Calculated properties

Task: estimate the mBEEF result for the NbNiSn(110) surface (space group F-43m, #216) (thickness t = 10.5 Å).
Answer: work function 4.6 eV

Task: estimate the DFT-r2SCAN result for ordered Rb₀.₅K₀.₅AgCl₃ (space group P-1, #2).
Answer: volume 29 Å³ per atom

Q: What does DFT-HSE06 give for a substitutional Sb impurity at the Ge site (Sb(Ge)) in GeInO₃ (space group P-31m, #162) (sublattice concentration 1/6) (remark: doubtful: it includes the strain energy of another functional's geometry)?
A: The substitution energy is 2.7 eV.

Task: estimate the r2SCAN+rVV10 result for Se substituting for Br in demicheleite-(Br) (BiSBr) (space group Pnma) (1 in 8).
Answer: net spin moment of the cell 1 μB and largest spin moment on one atom 0.485 μB

Q: What does OFR2 give for Au₃In₂Pt (space group C2/m, #12) (remark: doubtful: it includes the strain energy of another functional's geometry)?
A: The energy of formation is -0.2 eV per atom.

Task: estimate the DFT-PBEsol result for a substitutional Cu impurity at the Ca site (Cu(Ca)) in orthorhombic calcium titanate (space group Pnma, #62) (sublattice concentration 1/8).
Answer: substitution energy 6.8 eV

Q: What does DFT (LDA) give for a neutral Bi self-interstitial (Biᵢ) in double perovskite cesium sodium bismuth chloride (30-atom simulation cell, with respect to the elemental phases) (remark: doubtful: it includes the strain energy of another functional's geometry)?
A: The defect formation energy is 3.0 eV.

Q: What does DFT-HSE06 give for LaRhPdGa2 (space group P4/nmm)?
A: The density of states within about 0.2 eV of the Fermi level is 0.415 states/eV per atom.

Q: What does DFT-r2SCAN give for Ag5Al4 (space group I4/mmm)?
A: The density of states within about 0.4 eV of the Fermi level is 0.321 states/eV per atom.

Q: What does evGW0@PBEsol give for MgP₂ (space group Cmce, #64)?
A: The calculated widest gap near the Fermi level is 1.179 eV and the calculated gap between filled and empty levels is 1.179 eV.

Task: estimate the r2SCAN+SOC result for the (001) surface of NbMo2 (space group I4/mmm) (19.1 Å film).
Answer: calculated band gap 0.0 eV

Task: estimate the DFT-HSE06 result for a substitutional Sr impurity at the Ca site (Sr(Ca)) in CaMg₃ (space group P6₃/mmc, #194) (sublattice concentration 1/12).
Answer: substitution energy 0.2 eV

Task: estimate the DFT-r2SCAN result for As₂BaFeMn (space group I-4m2, #119).
Answer: volume 22 Å³ per atom

Task: estimate the rVV10 result for a sheet of S₄Se₂Sn₂Ta (space group Cm, #8) (2-layer-thick film) (remark: doubtful: the cells may differ in a second way, such as a distortion that only some of them made, so their differences needn't come from the stated change).
Answer: density of states within about 0.2 eV of the Fermi level 0.223 states/eV per atom

Q: What does DFT-PBEsol give for a (10-10) film of Ba7Sr4Ca (about 12 Å thick (on the ordered crystal's own axes), with K for the outermost Ba)?
A: The mean distance to the nearest neighbour is 4.022 Å, the height between the outermost atoms is 10.63 Å and the distance from a replaced site to the nearest atom of the rest of the film is 4.090 Å.

Q: What does TM give for NaLiCa2In2F12 (space group P3) (remark: doubtful: it includes the strain energy of another functional's geometry)?
A: The energy of mixing from NaCaInF6 and LiCaInF6 in the P3 structure is 2.864 meV/atom.

Q: What does DFT-r2SCAN give for ordered MoAs₀.₂₅P₁.₇₅ (space group P1, #1)?
A: The energy of formation is -0.5 eV per atom.

Task: estimate the DFT-HSE06 result for As₂FeNiZr₄ (space group Pm, #6).
Answer: density of states within about 0.4 eV of the Fermi level 0.557 states/eV per atom

Task: estimate the vdW-DF-cx result for a neutral Ge-on-Sn antisite (Ge(Sn)) (next to 1 Ge and 3 Sn) in Ge₇Si₂Sn₃ (space group P3m1, #156) (supercell of 36 atoms) (remark: doubtful).
Answer: density of states within about 0.4 eV of the Fermi level 0.133 states/eV per atom

Task: estimate the PBEsol+DMFT result for a substitutional Ni impurity at the Ir site (Ni(Ir)) in Fe₃Ir (space group P4/mmm, #123) (sublattice concentration 1/8).
Answer: largest lasting moment of a d shell in the paramagnet 2.389 μB and largest instantaneous moment of a d shell 2.677 μB

Q: What does r2SCAN+D3(BJ) give for In substituting for Pt in VPt2Se6 (space group P-31m) (16.7% In)?
A: The density of states within about 0.4 eV of the Fermi level is 0.530 states/eV per atom, the spin polarisation near the Fermi level is 51.33 %, the net spin moment of the cell is 4 μB and the largest spin moment on one atom is 1.678 μB.

Q: What does rMS-RPBEl give for CoGe₄HfPd₅ (space group Amm2, #38) (remark: doubtful: it includes the strain energy of another functional's geometry)?
A: The energy of mixing from Co6HfGe4 and Pd6HfGe4 in the P-6m2 structure is 14.48 meV/atom.

Task: estimate the PBEsol+DMFT result for Ge₂Mn₃Sn (space group P6/mmm, #191).
Answer: largest lasting moment of a d shell in the paramagnet 2.023 μB and largest instantaneous moment of a d shell 2.662 μB

Task: estimate the DFT (LDA) result for FeSi-type AlPd.
Answer: density of states within about 0.4 eV of the Fermi level 0.267 states/eV per atom

Q: What does BEEF-vdW give for C substituting for N (next to 2 Ta, 3 Ti and 1 Zr) in ZrTi2TaN4 (space group P2/m) (1 in 16)?
A: The density of states within about 0.4 eV of the Fermi level is 0.400 states/eV per atom.

Q: What does DFT-PBEsol give for a substitutional Pt impurity at the Ru site (Pt(Ru)) in Ni₇Ru (space group Fm-3m, #225) (sublattice concentration 1/4)?
A: The density of states within about 0.4 eV of the Fermi level is 1.618 states/eV per atom, the spin polarisation near the Fermi level is -35.76 %, the net spin moment of the cell is 15.1 μB and the largest spin moment on one atom is 0.801 μB.

Task: estimate the DFT-PBEsol result for a (010) film of GaIn₂Mg₃ (film thickness ca. 14 Å, Miller indices {110} referred to the underlying tetragonal lattice) (remark: doubtful).
Answer: density of states within about 0.2 eV of the Fermi level 0.420 states/eV per atom

Q: What does r2SCAN+rVV10 give for Co substituting for Ni in SrNiCuZn (space group R3m) (1 in 8)?
A: The density of states within about 0.4 eV of the Fermi level is 0.522 states/eV per atom.

Task: estimate the DFT-r2SCAN result for the Mo₉W₂(100) surface (space group C2/m, #12) (thickness t = 9.6 Å).
Answer: surface energy 3.3 J/m²

Task: estimate the MACE-MPA-0 (machine-learned potential) result for B substituting for C (next to 3 Ti and 3 W) in Zr2WTi2C5 (space group R3m) (1 in 20).
Answer: substitution energy -0.3 eV

Task: estimate the DFT-PBEsol result for As substituting for Ge in LaFe3Ge2 (space group P63/mmc) (1 in 12).
Answer: density of states within about 0.4 eV of the Fermi level 0.822 states/eV per atom, spin polarisation near the Fermi level -18.18 %, net spin moment of the cell 26.15 μB and largest spin moment on one atom 2.494 μB

Q: What does DFT-r2SCAN give for a neutral Al interstitial in Ag7Al (space group Fm-3m) (32-atom cell)?
A: The density of states within about 0.4 eV of the Fermi level is 0.270 states/eV per atom.